First-principles data

Formula, Symmetry, Theory, Remark, Result
ThWO4(TeO3), P2_1/c, r2SCAN meta-GGA, -, energy spacing of the two uppermost valence bands 0.19 eV
YZr2Zn3 intermetallic, P4/mmm, r2SCAN meta-GGA, -, mean Bader atomic volume of yttrium 17.1 Å^3; mean Bader atomic volume of zirconium 17.3 Å^3; mean Bader atomic volume of zinc 22.0 Å^3
europium cobalt arsenide EuCo2As2, I4/mmm, r2SCAN meta-GGA, "metallic, and in good metals electrons carry most of the heat", B/G 1.59; speed of sound (longitudinal) 4.37 km/s; shear wave velocity 2.56 km/s; average sound velocity 2.84 km/s; Debye characteristic temperature 330 K; minimum lattice thermal conductivity κ_min 0.80 W/(m·K)
NiSiAsP2, Cm, r2SCAN meta-GGA, -, V/N 16.3 A^3/atom
TlAg2GaF6, R-3, HSE06 hybrid DFT, -, calculated energy band gap 4.46 eV
KMnAsCl6, P312, r2SCAN+U+rVV10, -, Bader partial charge averaged over K sites 0.87 e; Bader partial charge averaged over Mn sites 1.46 e; Bader partial charge averaged over As sites 1.38 e; Bader partial charge averaged over Cl sites -0.62 e
Zr5Cd3 intermetallic, P4/mmm, r2SCAN meta-GGA, -, number of electrons per f.u. not assigned to any atom 0.27
RbHgF4, C2/c, r2SCAN meta-GGA, -, Hg-projected spin moment magnitude from a calculation with spin-orbit coupling 0.33 μB; F-projected spin moment magnitude from a calculation with spin-orbit coupling 0.16 μB